AlTe (space group R3m); rev-vdW-DF2 (remark: doubtful: two programs disagree under rev-vdW-DF2); c-axis lattice thermal conductivity at room temperature 1.644 W/m-K
Mg$_3$GeN$_3$ (space group R-3, No. 148); r²SCAN (remark: doubtful); c-axis lattice thermal conductivity at room temperature 4.737 W/m-K